DFT results

Task: estimate the r²SCAN result for Ag2TiI6O18 [No. 148].
Answer: zz component of the I electric-field-gradient tensor in its principal axis system -57.7 ×10²¹ V/m², I-site field-gradient asymmetry parameter 0.38, I quadrupolar coupling constant CQ (absolute value) 960 MHz and max. NQR freq. (I) 280 MHz

Task: estimate the r2SCAN+rVV10 result for InSbSe3 [Cmc21].
Answer: zz component of the In electric-field-gradient tensor in its principal axis system 6.27 ×10²¹ V/m², In-site field-gradient asymmetry parameter 0.25, In quadrupolar coupling constant CQ (absolute value) 117 MHz, max. NQR freq. (In) 19.4 MHz, zz component of the Sb electric-field-gradient tensor in its principal axis system -4.99 ×10²¹ V/m² and Sb-site field-gradient asymmetry parameter 0.32

Task: estimate the r²SCAN result for TiTa3Fe4 [No. 123].
Answer: zz component of the Ti electric-field-gradient tensor in its principal axis system -0.43 ×10²¹ V/m², Ti-site field-gradient asymmetry parameter 0.00, Ti quadrupolar coupling constant CQ (absolute value) 2.56 MHz and max. NQR freq. (Ti) 0.549 MHz

Q: What does r2SCAN+U give for SrCoPuO5 [No. 15]?
A: The zz component of the Sr electric-field-gradient tensor in its principal axis system is 13.0 ×10²¹ V/m², the Sr-site field-gradient asymmetry parameter is 0.25, the Sr quadrupolar coupling constant CQ (absolute value) is 96.1 MHz, the max. NQR freq. (Sr) is 15.9 MHz, the zz component of the Co electric-field-gradient tensor in its principal axis system is 2.70 ×10²¹ V/m² and the Co-site field-gradient asymmetry parameter is 0.22.

Q: What does r²SCAN give for Hf2Zr3Sb3 [P63/mcm]?
A: The zz component of the Hf electric-field-gradient tensor in its principal axis system is -8.98 ×10²¹ V/m², the Hf-site field-gradient asymmetry parameter is 0.00, the Hf quadrupolar coupling constant CQ (absolute value) is 732 MHz, the max. NQR freq. (Hf) is 157 MHz, the zz component of the Zr electric-field-gradient tensor in its principal axis system is -3.09 ×10²¹ V/m² and the Zr-site field-gradient asymmetry parameter is 0.12.

Q: What does r²SCAN give for Mg6AuSn [No. 123]?
A: The zz component of the Sn electric-field-gradient tensor in its principal axis system is 7.60 ×10²¹ V/m² and the Sn-site field-gradient asymmetry parameter is 0.00.

Task: estimate the r2SCAN+U+rVV10 result for CsAgMnCl4 [P21/m].
Answer: zz component of the Cs electric-field-gradient tensor in its principal axis system -2.67 ×10²¹ V/m², Cs-site field-gradient asymmetry parameter 0.20, Cs quadrupolar coupling constant CQ (absolute value) 0.222 MHz, max. NQR freq. (Cs) 0.047 MHz, zz component of the Ag electric-field-gradient tensor in its principal axis system -3.73 ×10²¹ V/m² and Ag-site field-gradient asymmetry parameter 0.97

Task: estimate the r²SCAN result for La2MnAl3 [No. 194].
Answer: zz component of the La electric-field-gradient tensor in its principal axis system 14.7 ×10²¹ V/m², La-site field-gradient asymmetry parameter 0.09, La quadrupolar coupling constant CQ (absolute value) 73.3 MHz, max. NQR freq. (La) 15.7 MHz, zz component of the Mn electric-field-gradient tensor in its principal axis system -0.79 ×10²¹ V/m² and Mn-site field-gradient asymmetry parameter 0.32